Formula, Symmetry, Functional, Reflectance trough wavelength [nm], Reflectivity at the bottom of the spectral dip [%]
tetragonal SrRuIrSi2, No. 119, r2SCAN, 460, 35
rhombohedral Sc4PdPt2Zn, No. 166, r2SCAN, 450, 24